Simulation summary

[DD-PBE0 + transition-state theory with r²SCAN prefactors] interstitial H in amorphous InGaZnO4 (remark: a learned potential made the glass; the activation energy is too high, to judge by measurements): standard deviation over samples of the activation energy of the defect's diffusivity at charge +1, 100 to 400 °C = 0.19 eV